Simulation summary

SevenNet-l3i5 (machine-learned potential) gives the (11-20) surface of YCo2Zn (R3m) (4.0 Å film) a surface energy γ of 1.33 J m-2. PET-OMat-S (machine-learned potential) gives the (11-20) face of strontium calcium zinc silicide (SrCaZn2Si2) (P-3m1) (thickness t = 10.5 Å) a surface energy γ of 0.94 J m-2. r2SCAN gives an intermetallic YPd2ZnGa2(11-20) slab (P-3m1) (thickness t = 6.4 Å) a surface energy γ of 1.33 J m-2. HSE06 predicts that the (010) surface of ScZr4In (Cmmm) (14.1 Å film) (remark: doubtful: it includes the strain energy of another functional's geometry) has a surface energy γ of 2.13 J m-2.